Calculated properties

r2SCAN predicts that Ti_Ta (site 2 of 2) in ordered Ta₀.₈Nb₀.₂C (C2/m, No. 12) (1/12 substitution) has an average DOS within approximately ±0.4 eV of the Fermi level of 0.307 states/eV per atom.
r2SCAN predicts that the (110) face of Nb₂RuPt (P4/mmm, No. 123) (8.1-Å-thick slab) has a mean nearest-neighbour distance of 2.666 Å, a slab thickness d between the centres of the outermost atoms of 6.097 Å and a shortest nearest-neighbor distance of 2.590 Å.
PBEsol predicts that N_O (6-fold site) in barium zirconate (P6₃/mmc, No. 194) (1/18 substitution) has a lattice constant a of 5.968 Å, a length of lattice vector c of 14.74 Å, a ⟨d_NN⟩ (dopant site, 2-fold coordination) of 2.218 Å and a ΔV/V (per-atom volumes) of -0.076 %.
SevenNet-l3i5 (machine-learned potential) predicts that neutral V_Pt in Li₂PtOsO₆ (R-3, No. 148) (40-atom simulation cell, with respect to the elemental phases) has a defect formation enthalpy ΔH_f of 0.4 eV.
PET-OMAD-S (machine-learned potential) predicts that Sb_Si (site 1 of 4) in Sn₂Si₄C₅Ge (Cm, No. 8) (1/12 substitution) has a ΔE_sub of 2.7 eV.
SevenNet-0 (machine-learned potential) gives the (0001) face of α-quartz germanium dioxide (P3₂21, No. 154) (7.7-Å-thick slab) a surface energy γ of 0.8 J/m².
Experiment gives Fe0.5Ni0.5 (alloy, Fm-3m) a saturation moment per atom of 1.56 μB (single crystal, 300 K, disordered, volume magnetization). PBEsol gives L10 NiFe a net magnetic moment μ of 1.6 μB per atom.
PBEsol gives the (010) face of BaSnO₂ (P2₁/c, No. 14) (10.9-Å-thick slab) a mean nearest-neighbour distance of 2.203 Å, a slab thickness d between the centres of the outermost atoms of 8.231 Å and a shortest nearest-neighbor distance of 2.051 Å.